According to r2SCAN, Ag₆MgY₂ (C2/m) has an EFG Vzz (Y) of 1.39 ×10²¹ V/m², a (Vxx − Vyy)/Vzz at the Y site of 0.58, an EFG Vzz (Mg) of -0.56 ×10²¹ V/m², a (Vxx − Vyy)/Vzz at the Mg site of 0.82, a modulus of the magnesium nuclear quadrupole coupling e²Qq/h of 2.69 MHz and a highest pure quadrupole resonance frequency of magnesium of 0.733 MHz. At the HSE06 level, BaAgSe₂O₈ (P1̄) shows a calculated band gap of 2.27 eV. According to r2SCAN, SnPtPdRh (F4̄3m) has a plasma frequency of 4.88 eV, a root mean square (RMS) electron velocity on the Fermi surface of 6.71 ×10⁵ m/s and a ρ·λ of 14.9 ×10⁻¹⁶ Ω m². According to r2SCAN, Ir₂TlF₁₁ (Ibam) has a mean atomic volume of 17.8 Å³/atom. According to r2SCAN, Ca2MgGa2 (C2/m) has a bare intraband plasma frequency ħω_p of 3.70 eV, a lowest bare plasma energy over all polarisations of 3.15 eV, a lowest plasmon excitation energy of 11.97 eV, a LSPR quality factor −ε′/ε″ (λ = 633 nm) of 0.49, a solar absorptance αs (opaque) of 40 % and a light transmittance τv of a 10 nm layer of 31 %. At the r2SCAN level, ZnCa₂SrF₈ (P2/m) shows a mean Sr Bader volume of 15.6 Å3, a mean Ca Bader volume of 11.5 Å3, a mean Zn Bader volume of 9.3 Å3 and a mean F Bader volume of 14.1 Å3. At the r2SCAN+rVV10 level, C₃₄H₄₂Cl₂N₂ (P1̄) shows a compression modulus of 12 GPa. At the r2SCAN level, Y2Cu2Ga (Cmmm) shows a heat of formation of -0.42 eV per atom. At the r2SCAN+rVV10 level, Rb2CuBr7 (I4/mmm) shows a heat of formation of -0.92 eV per atom. According to r2SCAN+rVV10, La₆SiTe₅ (C2/m) has a mean La Bader volume of 24.7 Å3, a mean Si Bader volume of 37.4 Å3 and a mean Te Bader volume of 42.9 Å3. According to r2SCAN, Y2Ni4GeSi3 (P-4m2) has a CIE L* of 73, an a* of 7, a CIE b* of 5 and a chroma in the CIE L*a*b* colour space of 9. According to r2SCAN, Sc3Pt4Ga4 (Immm) has a Re εr at 633 nm wavelength of -0.92 and an imaginary dielectric function ε2(633 nm) of 17. According to r2SCAN, Ni₃TaS₄ (P4̄3m) has a (Vxx − Vyy)/Vzz at the S site of 0.00, a modulus of the sulfur nuclear quadrupole coupling e²Qq/h of 11.0 MHz and a highest pure quadrupole resonance frequency of sulfur of 5.48 MHz. At the r2SCAN+SOC level, Pt₆MnTi (P4/mmm) shows a MAE per unit volume of -1.96 MJ/m³, a magnetocrystalline anisotropy (MCA) of -1.5 meV per magnetic atom and a μ₀M_spin of 0.47 T. At the r2SCAN level, 119Sn Mössbauer spectroscopy of SnAlZr₄ (I422) shows an isomer shift (IS) at the Sn site relative to CaSnO₃ or SnO₂ of 1.67 mm/s, a nuclear quadrupole splitting of Sn of -0.85 mm/s, an EFG Vzz (Sn) of 10.3 ×10²¹ V/m² and a (Vxx − Vyy)/Vzz at the Sn site of 0.00. At the HSE06 level, ScCu₆O₈ (Fm3̄m) shows a calculated band gap of 0.00 eV.